Simulation summary

amorphous oxide with a metal composition of In:Ga:Zn = 2:1:1, Ga atom (bonded to 4 O at 1.84 to 1.89 Å), quenched structure 6, no defects
functional: HSE06 on r2SCAN geometries
remark: such values missed their lab check; a learned potential made the glass
⁷¹Ga NMR quadrupolar coupling parameter C_Q: -12.5 MHz

gallium zinc oxide (amorphous, 1 Ga per 2 Zn), Ga atom (bonded to 4 O at 1.80 to 1.91 Å), quenched structure 1, no defects
functional: DFT (r2SCAN)
remark: such values missed their lab check; a learned potential made the glass
⁷¹Ga NMR quadrupolar coupling parameter C_Q: 17.9 MHz
electric field gradient asymmetry parameter: 0.51

a-Ga₂O₃, Ga atom (bonded to 5 O; 2.94 Å from the defect) at an O vacancy holding one H (charge -1; as H on metal; the missing O was bonded to 3 Ga; nearest metals Ga at 1.5 Å, Ga at 1.7 Å, Ga at 2.2 Å, Ga at 2.9 Å and Ga at 3.4 Å)
functional: DFT (r2SCAN)
remark: such values missed their lab check; a learned potential made the glass; metals trap two of the electrons, and in HSE06 such forms are almost never as stable as charge +1; includes a lasting rearrangement of the glass
⁷¹Ga NMR quadrupolar coupling parameter C_Q: 15.9 MHz
electric field gradient asymmetry parameter: 0.15

a-InGaZnO₄, Ga atom (bonded to 6 O; to 5 O without the defect; 2.66 Å from the defect) at interstitial H (charge -1; as a hydroxyl; nearest metals Ga at 2.2 Å, Ga at 2.5 Å, Ga at 2.7 Å, Zn at 2.8 Å and In at 3.0 Å)
functional: DFT (r2SCAN)
remark: such values missed their lab check; a learned potential made the glass; metals trap two of the electrons, and in HSE06 such forms are almost never as stable as charge +1; includes a lasting rearrangement of the glass
⁷¹Ga NMR quadrupolar coupling parameter C_Q: -19.4 MHz
electric field gradient asymmetry parameter: 0.75